Computed values

r2SCAN+rVV10 gives the (0001) surface of laitakarite (Bi4Se3) (R-3m) (ending in Bi over Bi and, on the other side, ending in Se over Bi) a mean surface energy γ of 0.21 J m⁻² and an isotropic part of the mean tensile surface stress of 0.7 N/m.

DFT-HSE06 predicts that the (11-20) surface of Ba3Y(BO3)3 (R-3) (ending in BaO over Ba, from the bulk band edges) has a valence band maximum below the vacuum level of 5.1 eV.

r2SCAN+U gives a (21-34) slab of calcium vanadium oxide CaVO<sub>2</sub> (R-3m) (terminated by CaVO<sub>2</sub> over CaVO<sub>2</sub>) an E<sub>surf</sub> of 1.5 J m⁻².

DFT-r2SCAN predicts that a (10-11)-oriented GeVO<sub>2</sub> surface (R-3m) (terminated by Ge over O) has a vacuum work function of 4.0 eV.

PBE0 predicts that a pair made of tin on the gallium site and interstitial hydrogen in indium gallium zinc oxide InGaZnO<sub>4</sub> (P2/m) (ordered alloy phase) has a binding energy of the complex (positive means attraction) for Sn<sub>Ga</sub><sup>+</sup> + H<sub>i</sub><sup>+</sup> -> (Sn<sub>Ga</sub>–H<sub>i</sub>)<sup>2+</sup> of -0.45 eV.

r2SCAN+rVV10 predicts that a (001) slab of cesium lead oxide Cs<sub>4</sub>PbO<sub>3</sub> (P2<sub>1</sub>) (terminated by Cs over 2 Cs) (remark: The ionisation energy lies outside the usual range, so it may be wrong) has a mean tensile surface stress (τ<sub>11</sub> + τ<sub>22</sub>)/2 of 0.5 N/m.

DFT-HSE06 gives a pair made of magnesium on the zirconium site and tantalum on the zirconium site in monoclinic ZrO<sub>2</sub> an E(-/2-) - E<sub>VBM</sub> of 4.96 eV and an E<sub>CBM</sub> - E(-/2-) of 0.24 eV.

r2SCAN+rVV10 with HSE06 band edges predicts that chlorine on the oxygen site in tin oxide Sn<sub>2</sub>O<sub>3</sub> (R-3) (remark: further charges may be stable) has an E(+/-) - E<sub>VBM</sub> of 1.52 eV and an E<sub>CBM</sub> - E(+/-) of 1.69 eV.

DFT-HSE06 gives Cl vacancy in RbZn(HSeO3)2Cl (P2/c) (remark: further charges may be stable) an E(+/-) - E<sub>VBM</sub> of 4.31 eV and an E<sub>CBM</sub> - E(+/-) of 1.59 eV.

r2SCAN with HSE06 band edges gives Mg on Ga's site in K2LiGaF6 (Fm-3m) (remark: further charges may be stable) an E(0/-) - E<sub>VBM</sub> of 2.96 eV and an E<sub>CBM</sub> - E(0/-) of 6.07 eV.

r2SCAN on a learned potential's paths predicts that In<sub>i</sub> diffusion in CuAu-ordered In<sub>0.5</sub>Ga<sub>0.5</sub>P (ion charge: 3, path: the easiest) has an E<sub>mig</sub> of 0.86 eV.

DFT-r2SCAN predicts that the (001) surface of Ba3Hf2O7 (I4/mmm) (ending in O over Ba, from the bulk band edges) has a CBM depth below vacuum of -0.2 eV.

r2SCAN with HSE06 band edges predicts that O vacancy in TlVO(SO4)2 (P212121) (site 4a at 0.05 0.59 0.36) (remark: further charges may be stable) has a ZPL energy for hole capture by the +1 charge state of 1.64 eV, a relaxation energy E<sub>rel</sub> (hole capture, initial charge +1) of 0.99 eV, a mean phonon energy ħω for hole capture at q = +1 of 76 meV and a classical barrier ΔE<sub>b</sub> for non-radiative hole capture in the +1 charge state of 0.10 eV.

DFT-HSE06 predicts that a (011) slab of barium magnesium fluoride Ba<sub>6</sub>Mg<sub>7</sub>F<sub>26</sub> (Immm) (terminated by F over Mg, from the bulk band edges) has a valence band maximum below the vacuum level of 9.4 eV.

r2SCAN with HSE06 band edges gives a missing fluorine atom in Pb<sub>2</sub>(SO<sub>4</sub>)F<sub>2</sub> (C2/c) (remark: further charges may be stable) a ZPL energy for hole capture by the -1 charge state of 3.23 eV, a relaxation energy E<sub>rel</sub> (hole capture, initial charge -1) of 1.00 eV, a mean phonon energy ħω for hole capture at q = -1 of 29 meV, a lower-bound estimate of the Huang–Rhys parameter S for hole trapping in charge state -1 of 34.5, a classical barrier ΔE<sub>b</sub> for non-radiative hole capture in the -1 charge state of 1.23 eV and a luminescence band maximum for radiative capture of a hole by the defect with charge -1 of 2.22 eV.

DD-RSH-CAM predicts that interstitial oxygen in TiO<sub>2</sub>(B) has an E(3+/2+) - E<sub>VBM</sub> of 1.43 eV, an E<sub>CBM</sub> - E(3+/2+) of 4.05 eV, an E(2+/+) - E<sub>VBM</sub> of 2.07 eV, an E<sub>CBM</sub> - E(2+/+) of 3.40 eV, an E(+/0) - E<sub>VBM</sub> of 2.65 eV and an E<sub>CBM</sub> - E(+/0) of 2.83 eV.

DFT-r2SCAN predicts that a pair made of tin on the hafnium site and a missing oxygen atom in monoclinic HfO<sub>2</sub> has an E(2+/0) - E<sub>VBM</sub> of 2.24 eV, an E(0/-) - E<sub>VBM</sub> of 3.93 eV and an E(-/2-) - E<sub>VBM</sub> of 4.34 eV.

DFT-r2SCAN predicts that a neutral missing silicon atom in Sc<sub>2</sub>SiSe (Cmcm) (Si-rich chemical potentials) has an energy of formation of 2.6 eV.

r2SCAN+rVV10 with HSE06 band edges gives aluminum on the zinc site in ordered Cd<sub>0.25</sub>Zn<sub>0.75</sub>Se (P-4m2) (Wyckoff position 2f (0.5, 0.5, 0.26)) an E(+/0) - E<sub>VBM</sub> of 2.09 eV and an E<sub>CBM</sub> - E(+/0) of 0.02 eV.

r2SCAN with HSE06 band edges predicts that a missing calcium atom in calcium aluminum tin oxide Ca<sub>2</sub>Al<sub>2</sub>Sn<sub>2</sub>O<sub>9</sub> (Pbcn) has an E(-/2-) - E<sub>VBM</sub> of 2.08 eV and an E<sub>CBM</sub> - E(-/2-) of 2.76 eV.

DFT-r2SCAN gives a (100) slab of strontium iridium boride SrIr<sub>4</sub>B<sub>4</sub> (P4<sub>2</sub>/n) (terminated by half a layer of Sr over Ir) a Sr surface-atom displacement along the outward normal, referenced to the slab center of -0.08 Å.

r2SCAN+rVV10 with HSE06 band edges predicts that nitrogen on the selenium site in orthorhombic LiInSe<sub>2</sub> (4a position with (x, y, z) = (0.08, 0.63, 0.38)) has an unpaired electron number in the q = +3 state of 0.00, an unpaired electron number in the q = 0 state of 1 and an unpaired electron number in the q = -1 state of 0.00.

DFT-r2SCAN predicts that a neutral O vacancy in Hf2ON2 (I4/mmm) (O-rich) has an energy of formation of 6.7 eV.

DFT-HSE06 gives a pair made of beryllium on the silicon site and magnesium on the silicon site in 4H-SiC (P6<sub>3</sub>mc) a total magnetization for charge state q = 0 of 2 μ_B and a total magnetization for charge state q = -3 of 1 μ_B.

DFT-r2SCAN predicts that a (110) slab of silver indium chromium selenide AgInCr<sub>4</sub>Se<sub>8</sub> (F-43m) (terminated by half a layer of Se over Cr, from the bulk band edges) has a CBM depth below vacuum of 5.0 eV.

DFT-r2SCAN predicts that a (10-14) slab of scandium magnesium oxide Sc<sub>2</sub>MgO (R-3m) (terminated by Sc over MgO) has a mean tensile surface stress (τ<sub>11</sub> + τ<sub>22</sub>)/2 of 0.8 N/m.

DFT-HSE06 gives a (221)-oriented Li<sub>4</sub>GeO<sub>4</sub> surface (Cmcm) (terminated by half a layer of Li over Li, 2 O (out of LiO<sub>2</sub>), Li (out of LiO<sub>2</sub>), O, Li, GeO, half a layer of Li and GeO, from the bulk band edges) a valence band maximum below the vacuum level of 5.8 eV.

r2SCAN with HSE06 band edges gives a gallium-on-selenium antisite defect in chalcopyrite AgGaSe<sub>2</sub> (I-42d) (remark: further charges may be stable) a ZPL energy for hole capture by the 0 charge state of 0.81 eV, a relaxation energy E<sub>rel</sub> (hole capture, initial charge 0) of 0.19 eV, a mean phonon energy ħω for hole capture at q = 0 of 17 meV, a lower-bound estimate of the Huang–Rhys parameter S for hole trapping in charge state 0 of 11.3, a classical barrier ΔE<sub>b</sub> for non-radiative hole capture in the 0 charge state of 0.49 eV and a luminescence band maximum for radiative capture of a hole by the defect with charge 0 of 0.62 eV.

DFT-r2SCAN gives a (10-10) slab of lanthanum cobalt silicide La<sub>2</sub>CoSi<sub>3</sub> (P6/mmm) (terminated by half a layer of La over 2 Si) a vacuum work function of 2.7 eV.

DFT-HSE06 predicts that Al on Zr's site next to Ga on Hf's site in HfZrO4 (Pc) (an ordered alloy) (remark: the host may rearrange around Al_Zr–Ga_Hf(+1)) has a total magnetization for charge state q = +1 of 1 μ_B.

DFT-r2SCAN predicts that the barium copper fluoride BaCuF<sub>4</sub> (Cmc2<sub>1</sub>) has an energy above the hull (EAH) of 0.0 meV/atom, a cohesive energy (E<sub>coh</sub>) of 4.61 eV atom⁻¹ and a D<sub>calc</sub> of 5.34 g/cc.

DFT-r2SCAN predicts that a (110)-oriented full-Heusler Ni<sub>2</sub>ZrSn surface (terminated by Ni<sub>2</sub>ZrSn over Ni<sub>2</sub>ZrSn) has a vacuum work function of 4.0 eV.